compound  case  theory  remark  result
interstitial O near the interface of amorphous HfO2 on amorphous In3GaZn2O8  1.0 Å into the amorphous HfO2 from interface 1, bonded to 2 Hf + 1 O + 1 Zn at charge +2, bonded to 1 Hf + 1 In + 1 Zn at charge -2  TASK  one site in one model; the glass itself may hold the carrier; the same calculation in HSE06 missed its lab check  transition level above valence band of amorphous In3GaZn2O8 (+1/0) 0.22 eV; transition level above valence band of amorphous In3GaZn2O8 (0/-2) 0.49 eV
interstitial O near the interface of amorphous Al2O3 on amorphous In3GaZn2O8  2.9 Å into the amorphous Al2O3 from interface 2, bonded to 2 Al + 1 In at charge +2, bonded to 2 Al + 1 Zn at charge -2  HSE  one site in one model; a metastable level; includes a wider rearrangement of the stack; not converged with the cell's size; its depth differs with its charge; this method missed its lab check  transition level above valence band of amorphous In3GaZn2O8 (-1/-2) 0.87 eV; transition level below conduction band of amorphous In3GaZn2O8 (-1/-2) 1.39 eV; transition level above valence band of amorphous Al2O3 (-1/-2) 1.34 eV; transition level below conduction band of amorphous Al2O3 (-1/-2) 4.09 eV